Calculated properties

## InGaZnO4 in the amorphous state, Ga atom (neighbours O at 1.81, 1.84, 1.85 and 1.89 Å; nearest metal Ga at 2.92 Å; 4.47 Å from the defect) at an O vacancy (charge +1; the missing O was bonded to 1 Ga and 2 Zn; nearest metals Zn at 1.8 Å, Ga at 1.8 Å, Zn at 2.3 Å, Zn at 2.6 Å and Zn at 3.2 Å)
HSE06 on r2SCAN geometries results
remark: not checked against measurements; a learned potential made the glass; it may ionize in a larger cell; this method's Ga and In couplings were 30 to 70% too small in two measured radicals; the isotropic part lacks core polarization; this form is never the stable one in HSE06
isotropic hyperfine coupling a_iso of gallium-69: 96.0 MHz
principal hyperfine parameter Aii(⁶⁹Ga), smallest by absolute value: 92.0 MHz
principal ⁶⁹Ga hyperfine coupling constant of intermediate magnitude: 93.0 MHz
largest-magnitude principal component of the gallium-69 hyperfine interaction: 103 MHz

## amorphous In-Ga-Zn oxide (In:Ga:Zn = 4:1:1), Ga atom (neighbours O at 1.89, 1.91, 1.93 and 2.05 Å; nearest metal Ga at 2.86 Å; 1.9 Å from the defect) with the most spin in its sphere at an O vacancy holding one H (charge 0; as H on metal; the missing O was bonded to 3 In and 1 Zn; nearest metals In at 1.9 Å, Ga at 1.9 Å, In at 2.5 Å, In at 3.0 Å and Zn at 3.0 Å)
HSE06 on r2SCAN geometries results
remark: not checked against measurements; a learned potential made the glass; the structure isn't a minimum in HSE06; it may ionize in a larger cell; this method's Ga and In couplings were 30 to 70% too small in two measured radicals; the isotropic part lacks core polarization; this form is never the stable one in HSE06
isotropic hyperfine coupling a_iso of gallium-69: 1123 MHz
principal hyperfine parameter Aii(⁶⁹Ga), smallest by absolute value: 1070 MHz
principal ⁶⁹Ga hyperfine coupling constant of intermediate magnitude: 1071 MHz
largest-magnitude principal component of the gallium-69 hyperfine interaction: 1228 MHz

## a-In–Ga–Zn–O with cation ratio In:Ga:Zn = 5:1:6, Ga atom (neighbours O at 1.82, 1.90, 1.94 and 1.96 Å; H at 1.78 Å; nearest metal Zn at 3.11 Å; 1.78 Å from the defect) at interstitial H (charge 0; as H on metal; nearest metals Ga at 1.8 Å, Zn at 2.6 Å, Zn at 2.7 Å, Ga at 2.7 Å and In at 3.1 Å)
r2SCAN meta-GGA results
remark: a learned potential made the glass; this method's Ga and In couplings were 30 to 70% too small in two measured radicals; the isotropic part lacks core polarization; this form is never the stable one in HSE06
isotropic hyperfine coupling a_iso of gallium-69: -145 MHz
principal hyperfine parameter Aii(⁶⁹Ga), smallest by absolute value: -119 MHz
principal ⁶⁹Ga hyperfine coupling constant of intermediate magnitude: -156 MHz
largest-magnitude principal component of the gallium-69 hyperfine interaction: -161 MHz

## amorphous oxide of Ga and Zn in the atomic ratio 1:1, Ga atom (neighbours O at 1.87, 1.89 and 1.89 Å; nearest metal Zn at 3.07 Å; 1.91 Å from the defect) with the most spin in its sphere at an O vacancy holding one H (charge 0; as H on metal; the missing O was bonded to 2 Ga and 1 Zn; nearest metals Ga at 1.9 Å, Ga at 1.9 Å, Zn at 2.0 Å, Ga at 3.6 Å and Ga at 3.6 Å)
r2SCAN meta-GGA results
remark: not checked against measurements; a learned potential made the glass; it may ionize in a larger cell; this method's Ga and In couplings were 30 to 70% too small in two measured radicals; the isotropic part lacks core polarization; this form is never the stable one in HSE06
isotropic hyperfine coupling a_iso of gallium-69: 3445 MHz
principal hyperfine parameter Aii(⁶⁹Ga), smallest by absolute value: 3378 MHz
principal ⁶⁹Ga hyperfine coupling constant of intermediate magnitude: 3379 MHz
largest-magnitude principal component of the gallium-69 hyperfine interaction: 3577 MHz